First-principles data

| Crystal | Symmetry | System | Method | Remark | Isotropic ¹¹B hyperfine coupling constant [MHz] | Axial part b of the boron-11 hyperfine tensor (where A∥ = a + 2b) [MHz] |
|---|---|---|---|---|---|---|
| BN | F-43m | vacancy of B next to interstitial H, charge +1, spin 3/2, about C3v symmetry, nucleus: B with 4 N at 1.55 to 1.56 Å, 3.12 Å from the atom with the most spin, mean of 3 alike | r²SCAN on HSE06 geometries | a state with opposed spins is lower; not HSE06's ground state; in a test radical the isotropic part was over 25% off the all-electron value | -1.30 | 0.44 |